Calculated properties

a free-standing (100) film of 6 cation layers cut from monoclinic (P21/c) Hf0.5Zr0.5O2, Hf and Zr in alternate planes, with 2 × (O replaced by NH) on each face per 27 Å² cell
functional: r2SCAN+rVV10
remark: not checked against measurements
average Bader charge per cation in cation layer 1 from each surface, both sides averaged: 2.51 e
average Bader charge per cation in cation layer 2 from each surface, both sides averaged: 2.62 e
average Bader charge per cation in cation layer 3 from each surface, both sides averaged: 2.66 e

a free-standing (111) film of 10 cation layers cut from polar orthorhombic (Pca21) ZrO2, polar axis c, with 1 × (F⁻ added on the positive face and O replaced by F on the negative face) per 46 Å² cell
functional: r2SCAN+rVV10
remark: not checked against measurements
average cation Bader charge in cation layer 1 (counted from the positive polar surface): 2.67 e
average cation Bader charge in cation layer 2 (counted from the positive polar surface): 2.68 e
average cation Bader charge in cation layer 3 (counted from the positive polar surface): 2.68 e
average cation Bader charge in cation layer 4 (counted from the positive polar surface): 2.68 e
average cation Bader charge in cation layer 5 (counted from the positive polar surface): 2.68 e
average cation Bader charge in cation layer 6 (counted from the positive polar surface): 2.68 e

slab model of the orthorhombic Pca21 HfO2 (101) surface (free-standing, 8 cation layers), polar c axis, F⁻ adsorption on the positive face and F-for-O substitution on the negative face, 2 of each per 36 Å² surface cell
functional: r2SCAN+rVV10
remark: not checked against measurements; it may have no barrier to the lower form; only metastable
average cation Bader charge in cation layer 1 (counted from the positive polar surface): 2.63 e
average cation Bader charge in cation layer 2 (counted from the positive polar surface): 2.66 e
average cation Bader charge in cation layer 3 (counted from the positive polar surface): 2.66 e
average cation Bader charge in cation layer 4 (counted from the positive polar surface): 2.66 e
average cation Bader charge in cation layer 5 (counted from the positive polar surface): 2.65 e
average cation Bader charge in cation layer 6 (counted from the positive polar surface): 2.65 e

free-standing slab model of the anatase (I41/amd) TiO2 (101) surface containing 4 cation layers, uncapped, biaxial strain: -2%
functional: r2SCAN+rVV10
remark: not checked against measurements
average Bader charge per cation in cation layer 1 from each surface, both sides averaged: 2.30 e
average Bader charge per cation in cation layer 2 from each surface, both sides averaged: 2.35 e